crystal  symmetry  case  method  ⁵⁷Fe IS range over all sites [mm/s]  ΔEQ(⁵⁷Fe) [mm/s]
VFe  Pm-3m  element: Fe  r²SCAN  0.00  0.00
ThFe2SiC  Cmcm  element: Fe  r²SCAN  0.00  0.34